Calculated properties

## β-phase Si3N4 (10-10) surface with areal densities of 4.5 NH2/nm² and 4.5 NH/nm², band of the twist of NH2 bonded to Hf and Si (mixed with the wag of NH2 bonded to Hf and Si; one mode per cell) at the reacting site after the step N-H* + HfCl4 → N-HfCl3* + HCl, 1.3 nm² cell
r²SCAN+rVV10 results
remark: not checked against measurements; the product may have lower forms
infrared intensity (per cell, field normal to the surface): 26 km/mol